DFT results

Compound	Symmetry	Method	Shear modulus [GPa]	Young's modulus [GPa]
Fe8Al18Si5	#148	DFT (r2SCAN)	78	198